Calculated properties

crystal, system, functional, conduction band minimum below the vacuum level [eV]
calcium hexafluorotitanate, "thin (001)-oriented layer, approximately 8 Å thick", r²SCAN, 4.67